Computed values

Task: estimate the r2SCAN+D3(BJ) result for trigonal PtSTe (#156) (at p = 1 GPa).
Answer: volume 20 Å³ per atom

Q: What does GFN1-xTB (tight binding) give for GeSi3 (P3m1) (at 1 GPa)?
A: The volume is 22 Å³ per atom.

Task: estimate the SCAN result for rhombohedral MnCoTi2O6 (#146).
Answer: net magnetic moment 0.2 μB per atom

Q: What does PET-OMat-S (machine-learned potential) give for TiIr2PtSi4 (Pm)?
A: The volume is 15 Å³ per atom.

Q: What does PET-MAD-S 1.6 (machine-learned potential) give for monoclinic Mg10TlCd (#5)?
A: The shear modulus (Hill average) is 18.43 GPa, the Young's modulus (Hill average) is 47.86 GPa, the Poisson's ratio (Hill average) is 0.299, the longitudinal speed of sound in a polycrystal is 4.309 km/s, the transverse speed of sound in a polycrystal is 2.309 km/s and the elastic Debye temperature is 272.3 K.

Q: What does PET-OMAD-S (machine-learned potential) give for rhombohedral In5P3As2 (#160)?
A: The bulk modulus is 60 GPa.

Task: estimate the PBE result for orthorhombic W2Ta (#69).
Answer: density of states within about 0.2 eV of the Fermi level 0.463 states/eV per atom and mean Fermi velocity 7.434 10⁵ m/s

Task: estimate the PBEsol result for cubic LiRhIn2 (#225).
Answer: lattice constant a 6.426 Å, density 8.497 g/cm³ and mean distance to the nearest neighbour 2.783 Å

Q: What does PET-OMat-S (machine-learned potential) give for monoclinic Sn2Ge3Si3 (#8)?
A: The bulk modulus is 57 GPa.

Task: estimate the GLLB-SC result for delafossite CuInO2 (R-3m).
Answer: hole mass (harmonic mean over directions) 2.873 m_e

Q: What does LDA give for a 2D form of HfSSe?
A: The mean distance to the nearest neighbour is 2.543 Å, the height between the outermost atoms is 3.184 Å, the lattice constant a is 3.621 Å, the lattice constant b is 6.263 Å and the mean distance from the Hf site to its 6 nearest neighbours is 2.572 Å.

Task: estimate the PBE result for Li2NbBiO6 (R3) (-1% uniaxial strain along [0001]).
Answer: volume 12 Å³ per atom